Calculated properties

orthorhombic BaBr2 (Pnma), on the r2SCAN+rVV10 structure; DD-r²SCANH with spin-orbit coupling; computed band gap 6.42 eV
rock-salt potassium hydride; DFT (PBEsol); formation energy -0.22 eV/atom; vs lab value: formation enthalpy = -57.9 kJ/mol (NaCl type, 298 K)